Calculated properties

With a collision-limit estimate on PBE0-D3(BJ), we obtain for the gas-phase reaction ScCp2Me → ScCp2 + Me (remark: not checked against measurements) a log10 of the upper limit to the high-pressure-limit rate constant (s⁻¹) at 200 °C of -8.8, a log10 of the upper limit to the high-pressure-limit rate constant (s⁻¹) at 300 °C of -4.1 and a log10 of the upper limit to the high-pressure-limit rate constant (s⁻¹) at 400 °C of -0.8. Calculations on the gas-phase reaction Si(NH2)2(NMe2)2 → Si(NH2)(NMe2)2 + NH2 with a collision-limit estimate on PBE0-D3(BJ) (remark: not checked against measurements) yield a log10 of the upper limit to the high-pressure-limit rate constant (s⁻¹) at 200 °C of -29.1, a log10 of the upper limit to the high-pressure-limit rate constant (s⁻¹) at 300 °C of -20.6 and a log10 of the upper limit to the high-pressure-limit rate constant (s⁻¹) at 400 °C of -14.6. Calculations on the gas-phase reaction Fe(C2Me2)(CO)4 → Fe(C2Me2)(CO)3 + CO (C2Me2: 2-butyne) with a collision-limit estimate on PBE0-D3(BJ) (remark: not checked against measurements) yield a log10 of the upper limit to the high-pressure-limit rate constant (s⁻¹) at 200 °C of 9.9, a log10 of the upper limit to the high-pressure-limit rate constant (s⁻¹) at 300 °C of 11.3 and a log10 of the upper limit to the high-pressure-limit rate constant (s⁻¹) at 400 °C of 12.3. Calculations on the gas-phase reaction SiCl3(OMe) → SiCl2(OMe) + Cl with a collision-limit estimate on r2SCAN-D4//PBE0-D3(BJ) (remark: not checked against measurements) yield a log10 of the upper limit to the high-pressure-limit rate constant (s⁻¹) at 200 °C of -32.7, a log10 of the upper limit to the high-pressure-limit rate constant (s⁻¹) at 300 °C of -23.9 and a log10 of the upper limit to the high-pressure-limit rate constant (s⁻¹) at 400 °C of -17.8. With a collision-limit estimate on PBE0-D3(BJ), we obtain for the gas-phase reaction V(NtBu)I3 → V(NtBu)I2 + I (remark: not checked against measurements) a log10 of the upper limit to the high-pressure-limit rate constant (s⁻¹) at 200 °C of -4.4, a log10 of the upper limit to the high-pressure-limit rate constant (s⁻¹) at 300 °C of -0.5 and a log10 of the upper limit to the high-pressure-limit rate constant (s⁻¹) at 400 °C of 2.3. With a collision-limit estimate on PBE0-D3(BJ), we obtain for the gas-phase reaction [GaMe2(SH)]2 → 2 GaMe2(SH) (remark: not checked against measurements) a log10 of the upper limit to the high-pressure-limit rate constant (s⁻¹) at 200 °C of 6.5, a log10 of the upper limit to the high-pressure-limit rate constant (s⁻¹) at 300 °C of 8.9 and a log10 of the upper limit to the high-pressure-limit rate constant (s⁻¹) at 400 °C of 10.5. Calculations on the gas-phase reaction ZrCl(NMe2)3 → Zr(NMe2)3 + Cl with a collision-limit estimate on CCSD(T)//PBE0-D3(BJ) (remark: not checked against measurements) yield a log10 of the upper limit to the high-pressure-limit rate constant (s⁻¹) at 200 °C of -40.6, a log10 of the upper limit to the high-pressure-limit rate constant (s⁻¹) at 300 °C of -30.5 and a log10 of the upper limit to the high-pressure-limit rate constant (s⁻¹) at 400 °C of -23.4. With a collision-limit estimate on PBE0-D3(BJ), we obtain for the gas-phase reaction CuCl(C2Me2) → CuCl + butyne (C2Me2: 2-butyne, butyne: 2-butyne) (remark: not checked against measurements) a log10 of the upper limit to the high-pressure-limit rate constant (s⁻¹) at 200 °C of -1.9, a log10 of the upper limit to the high-pressure-limit rate constant (s⁻¹) at 300 °C of 1.4 and a log10 of the upper limit to the high-pressure-limit rate constant (s⁻¹) at 400 °C of 3.7.